Simulation summary

| crystal | symmetry | case | functional | remark | hole conductivity effective mass (directional harmonic mean) [m_e] |
|---|---|---|---|---|---|
| scandium aluminum nitride (Sc5Al2N7) | C2/m | - | r²SCAN | - | 0.405 |
| lithium niobate (LiNbO3) | C2/m | biaxial ε_∥ = -0.5%, (001) plane | PBEsol | doubtful | 1.462 |
| barium magnesium fluoride (Ba2MgF6) | P-3m1 | - | PBE | - | 7.055 |
| octalithium stannate (Li8SnO6) | R-3 | - | PBEsol | doubtful | 2.048 |
| LaYLu2O6 | R32 | at 8 GPa | PBE | - | 0.921 |
| strontium hafnium titanium oxide (Sr3HfTiO7) | I4mm | - | PBEsol | - | 1.380 |
| Os-Ga compound OsGa3 | P4_2/mnm | - | LDA | - | 0.337 |
| Rb2SrSnIBr5 | Pmmm | - | PBE+D3(BJ) | - | 0.181 |
| LaYLuScO6 | R3 | - | LDA (VWN) | - | 1.309 |
| barium lead tin oxide (Ba2PbSn3O9) | P4/mmm | uniaxially strained by +2% along [100] | r²SCAN | doubtful | 1.158 |
| CsSbO2 | C2/c | - | PBEsol | doubtful | 3.144 |
| sodium copper oxide (Na3Cu5O4) | Cm | - | PBE+D3(BJ) | - | 0.958 |